First-principles data

Crystal  Space group  System  Method  Remark  Result
a free-standing (100) film of 6 cation layers cut from polar orthorhombic (Pca21) ZrO2  -  polar axis c, 1×2 cell, bare, doped with 1 Ce for Zr per 51 Å² cell, dopants in the outermost cation layer  r2SCAN on r2SCAN+rVV10 geometries  not checked against measurements  Ce solution energy with fluorite CeO2 as the Ce source and monoclinic ZrO2 as the sink -0.129 eV per Ce; change in E_vac(dopant side) − E_vac(far side) due to doping -0.20 eV
surface-hydroxylated m-HfO2(001) (7.6 OH_br/nm²)  -  O atom (bonded to C, and to Hf of the surface; accepting an H bond from O) of intact adsorbed hexafluoroacetylacetone (enol), adsorbed at a surface density of 0.95 × 10¹⁴ per cm²  r2SCAN on r2SCAN+rVV10 geometries  at best metastable, as a reacted form is lower  initial-state Bader charge of O (no core hole) -1.26 e; Bader charge of O with the core hole (hole charge included) -0.74 e; Bader electrons gained by the adsorbate upon core-hole creation (overestimates the charge transfer) 0.20
(CH3)2NNH2* decomposition to CH3N(CH2)NH2* and H* on the (111) face of iridium carrying 3.1 acetylacetonate groups per square nanometer  -  1.61 nm² cell, acac: acetylacetonate  RPBE//rev-vdW-DF2  the layer has a lower arrangement that the search missed; the layer rearranges into a higher form than its reference, and a lower one may exist; the search may have missed a lower arrangement of the layer; it binds differently on the clean surface; the clean surface's cell may differ in width  transition-state energy relative to that on the clean surface, both referenced to the gas phase 2.36 eV
interstitial H atom in amorphous InGaSnZnO of composition In:Ga:Sn:Zn = 2:1:1:2  -  independent structural model 4 with 145 atoms  HSE06 (relaxed in HSE06) + transition-state theory with r2SCAN prefactors  a learned potential made the glass; the activation energy is too high, to judge by measurements on In-Ga-Zn oxides  activation energy for defect diffusion (charge +1, 100–400 °C) 1.25 eV; log10 of the frequency factor D0 for diffusion in cm²/s, charge +1, 100–400 °C -1.5
ZrN  Fm-3m  V on Zr's site  DFT-r2SCAN  not checked against measurements  solution energy of V relative to bulk V and bulk Zr 1.55 eV
hexagonal NbN  P-6m2, no. 187  F trapped at a vacancy of Nb, F uptake from HF with H2 evolution, at a site bordered by 2 Nb and 4 N, counting the cost of creating the vacancy by moving one Nb to its elemental phase  DFT-r2SCAN  not checked against measurements  heat of solution without zero-point correction 4.18 eV; zero-point-corrected energy of solution ΔE_sol 4.15 eV
trigonal V2N  P-31m, no. 162  vacancy-mediated Mn diffusion, occupying the V lattice site, associated with a missing V atom  PBEsol on r2SCAN geometries  -  m_Mn, lowest-energy state 1.04 μ_B
cubic ScAl  Pm-3m, no. 221  Ar trapped at a vacancy of Sc, Ar coordinated by 8 Al and 6 Sc, vacancy formation energy included, Ar referenced to Ar gas and removed Sc to elemental Sc  r2SCAN+rVV10 on rescaled r2SCAN geometries  not checked against measurements  heat of solution without zero-point correction 4.92 eV; ZPE-corrected solution energy (ZPE from r2SCAN) 4.95 eV
the aqueous cleavage of the Si-C bond of SiH-CH2 at a corner of the cage Si4(CH2)6, whose other corners bear H (a cluster model of SiC) by HF2⁻  -  3 further explicit waters, etchant at 1 mol/L, direct path with no adduct  PBE0-D3(BJ)/SMD//B3LYP-D4  this method missed its lab check  Gibbs free energy of association of the separated reactants into the reactant complex at 25 °C 27.2 kJ/mol; transition-state Gibbs energy measured from the separated reactants, for formation of the Si-F bond, breaking of the Si-C bond and transfer of H, 25 °C 167.7 kJ/mol; free energy of the product complex with respect to the isolated reactants at 25 °C -39.8 kJ/mol
zircon (ZrSiO4)  -  interstitial H complexed with interstitial H, charge state 0, C2 symmetry  RPBE at r2SCAN's lattice  -  H–H bond length at the defect 0.738 angstrom
Ge-Ge bond-breaking step in germanium etching by aqueous F⁻ (cluster model GeH2(GeH3)-GeH3)  -  2 more waters included explicitly, 1 mol dm⁻³ etchant, proceeds directly with no adduct  LC-ωPBE-D3(BJ)/SMD//B3LYP-D4  this method missed its lab check  Gibbs free energy of association of the separated reactants into the reactant complex at 25 °C 33.6 kJ/mol; Gibbs energy of I1 relative to the free reactants, bond broken and a new group on the center, at 25 °C 147.7 kJ/mol; relative Gibbs energy ΔG of INT2 (bond cleaved, incoming group bound to the central atom, 25 °C, separated reactants as zero) 142.4 kJ/mol; Gibbs free energy change at 25 °C from the isolated reactants to the third transition state (transfer of hydrogen) 155.8 kJ/mol; free energy of the product complex with respect to the isolated reactants at 25 °C 62.6 kJ/mol
elementary step H2* → 2 H* on the Al/Sc-terminated (111) surface of Al3Sc bearing 8.6 preadsorbed Cl per nm²  -  1.16 nm² of surface per periodic cell  harmonic transition-state theory on r2SCAN+rVV10//rev-vdW-DF2  the same calculation in rev-vdW-DF2 missed its lab check on clean surfaces' barriers  log10(kf/s⁻¹) at 200 °C 5.8; log10(kf/s⁻¹) at 300 °C 6.4; log10(kf/s⁻¹) at 400 °C 6.8; log10 of the site-normalized backward rate constant in s⁻¹ at unit coverages, 300 °C 3.7; common logarithm of the reaction probability per surface collision from the gas phase at 300 °C, layer blocking not included -5.0
amorphous Ga-Zn-O with Ga:Zn = 2:1  -  O atom (bonded to 1 Ga and 2 Zn; 2.84 Å from the defect) at an O vacancy (charge +2; the missing O was bonded to 2 Ga and 1 Zn; nearest metals Zn at 2.2 Å, Ga at 2.9 Å, Ga at 3.4 Å, Ga at 3.4 Å and Zn at 3.4 Å)  HSE06 on r2SCAN geometries  such values missed their lab check; a learned potential made the glass; includes a lasting rearrangement of the glass  ¹⁷O quadrupolar coupling constant C_Q 4.82 MHz
hydroxylated wurtzite ZnO(10-10), with 3.0 terminal OH, 3.0 bridging OH and 3.0 H2O per nm²  -  etch step *Zn + *OH + HI(g) → *Zn-I + H2O(g) (HI turning OH into H2O), computational cell spanning 1.34 nm² in the surface plane  r2SCAN+rVV10  not checked against measurements; no saddle was found; the barrier from the intact adsorbed state is unknown  activation energy relative to the start of the reaction path 0.00 eV; maximum energy increase from any state to any later state along the reaction path, counting desorption 0.15 eV
hexagonal BN  -  C replacing B complexed with C replacing N, at the measured lattice, charge -1, spin 1/2, about C2v symmetry, nucleus: C with 1 C at 1.40 Å and 2 N at 1.41 to 1.42 Å, part of the defect and with the most spin  DD-PBE0 on HSE06 geometries  -  isotropic ¹³C hyperfine coupling constant 65.0 MHz; dipolar ¹³C hyperfine coupling constant T (A∥ = a_iso + 2T) 52.9 MHz; spin density integrated over the atom's Voronoi cell 0.436 electrons
interstitial Ru in amorphous CaMgSi2O6  -  charge state +1, averaged over the lowest-energy site in each cell  DFT-r2SCAN  a learned potential made the glass  Bader charge of Ru 0.66 e; spin moment of the whole cell (N↑ − N↓) 2 μ_B
rhombohedral LaAlO3  R-3c  Ca on La's site next to N on O's site, in its lowest form at each charge  DD-r2SCAN  rough, as the host's stress is far from linear; depends on the cell's size; not checked against measurements  lowest principal value of the defect elastic dipole, q = +4, Fermi energy at the valence-band maximum (expansion positive) 1.2 eV; intermediate principal value of the elastic dipole tensor (positive = expansive) for charge state +4, Fermi level at the VBM 15.8 eV; maximum eigenvalue of the elastic dipole tensor Pij for q = +4 and EF = E_VBM (positive = expansive) 31.4 eV
bare TiN(100)  -  band of the Ti-Cl stretch of Cl bonded to Ti (one mode per cell) at the reacting site after the step HfCl4 → HfCl3* + Cl*, 1.2 nm² cell  DFT-PBEsol  the product may have lower forms  d_avg of the bonds involved in the stretching mode 2.346 angstrom
O(ads) on the Al-terminated (100) face of NiAl  -  O coverage 10.6 atoms/nm² (7 per cell), most weakly bound adatom at its most stable site, the rest staying adsorbed  rev-vdW-DF2  the layer reconstructs the surface, and other reconstructions may be lower; metastable, as a structure with a displaced host atom lies lower  O vib. freq. (fixed host, min. of 3 modes) 279 cm-1; O vibrational frequency (second highest of three modes, frozen lattice) 470 cm-1; ν_max(O) (highest of 3 modes, fixed host) 562 cm-1
InP(110) (clean surface)  -  Hf atom (bonded to 4 N, and to P of the surface) of intact adsorbed Hf(NMe2)4, adsorbed at a surface density of 0.68 × 10¹⁴ per cm²  r2SCAN ΔSCF on r2SCAN+rVV10 geometries  not checked against measurements; less sure for a transition metal in a compound  Hf 4f7/2 core-level shift referenced to Hf bound to 4 N in gaseous TDMAH 0.59 eV; initial-state component of the Hf 4f7/2 CLS relative to Hf bonded to 4 N in gaseous TDMAH 2.01 eV; Hf 4f7/2 final-state shift ΔEfs, referenced to Hf bonded to 4 N in the free Hf(NMe2)4 molecule -1.42 eV
a-InGaZnO (In:Ga:Zn = 1:2:1)  -  O atom (bonded to 1 In, 2 Ga and 1 Zn; 2.94 Å from the defect) at an O vacancy (charge 0; the missing O was bonded to 1 In and 2 Ga; nearest metals Ga at 1.5 Å, Ga at 1.6 Å, In at 2.3 Å, Zn at 2.9 Å and Zn at 2.9 Å)  HSE06 on r2SCAN geometries  such values missed their lab check; a learned potential made the glass  ¹⁷O quadrupolar coupling constant C_Q 3.44 MHz
bare tetragonal SrTiO3(001), SrO-ended  -  ordered monolayer of the phosphonic acid C8H19O3P (R-PO(OH)2 → RPO3H* + H*, R = octyl, H* on a surface anion), molecular coverage 4.95 nm⁻², 3 per periodic cell  rev-vdW-DF2  -  number of gauche dihedrals in the tail chains 0 per cell; mean number of surface anchoring bonds 3 per molecule; mean bond length between adsorbate O and surface Sr 2.64 angstrom
alpha-Al2O3  -  C replacing Al complexed with Y replacing Al, defect charge of +1  DFT-r2SCAN  -  Q_O (Bader, single atom at r = 4.1 Å from the defect centre) -1.67 e; Q_Al (Bader, single atom at r = 4.2 Å from the defect centre) 2.50 e; Q_Al (Bader, single atom at r = 4.4 Å from the defect centre) 2.51 e
beta-Ga2O3  C2/m  Ca on Ga's site next to Si on Ga's site, charge 0, on the Ga site with 6 O at 1.94 to 2.07 Å and the Ga site with 4 O at 1.84 to 1.87 Å, atom: Ca with 6 O at 2.20 to 2.30 Å, part of the defect  HSE06 ΔSCF on r2SCAN geometries  such values missed their lab check, which had only other elements  Ca 2p core-level binding energy shift relative to substitutional Ca on the Ga site in charge state -1 0.58 eV